Computed values

* Lu2HfN3 (P-3m1): PBEsol DOS within ~0.4 eV of EF 0.170 states/eV per atom
* YTiAg4 (Cmmm), on the lattice of YScAg4: HSE06 total magnetic moment per atom 0.20 μB per atom
* Sb2Sc2SeS3Te2 (Cm): HSE06+D3(BJ) calculated Eg 1.00 eV
* ZrMoS4 (R3m): rVV10 (remark: without LO-TO splitting) top zone-centre optical mode 401 cm⁻¹
* barium hexafluorotitanate (BaTiF6) (Fm-3m): LDA Voigt–Reuss–Hill shear modulus 16.69 GPa, E_Hill 45.77 GPa, c11 157.1 GPa, c12 10.13 GPa, c44 1.78 GPa
* Mg5CdHfO8 (Immm): HSE06 (remark: doubtful: it includes the strain energy of another functional's geometry) Mg6HfO8–Cd6HfO8 mixing energy (Fm-3m endmembers as reference) 32.31 meV per atom
* TiNbVW (F-43m), +1.5% biaxial strain in the (001) plane: r2SCAN (remark: without LO-TO splitting) top zone-centre optical mode 234 cm⁻¹
* Co4Al3Ge (Pmmm): HSEsol calculated Eg 0.00 eV
* Mo4S2Se5Te (P3m1): GFN1-xTB (tight binding) (remark: doubtful: it relaxed to a cell whose proportions differ from the given one's by over 8%) min. optical phonon freq. at Γ (imag. as negative) 15.26 cm⁻¹
* B1 lead selenide: B3LYP calculated Eg 1.12 eV [experimental value: band gap = 0.26 eV (NaCl type, at L)]
* YZrF6 (Fm-3m): OFR2 DOS within ~0.2 eV of EF 0.960 states/eV per atom
* Hg3SSe2 (C2/c): r2SCAN mean distance between the mercury site and the 6 closest atoms 3.106 Å
* Hf2CrPd (Fm-3m): r2SCAN DOS within ~0.2 eV of EF 0.600 states/eV per atom, mean Fermi velocity ⟨vF⟩ 3.064 10⁵ m/s, Voigt–Reuss–Hill shear modulus 60.81 GPa, E_Hill 162.0 GPa, c11 265.1 GPa, c12 109.2 GPa
* TiPdSi (P-62m): SCAN+rVV10 DOS within ~0.2 eV of EF 0.507 states/eV per atom
* CaNiAg (Imma): rev-vdW-DF2 DOS within ~0.2 eV of EF 0.474 states/eV per atom
* LiScSnPbO6 (R3): r2SCAN volume per atom 12.1 Å3/atom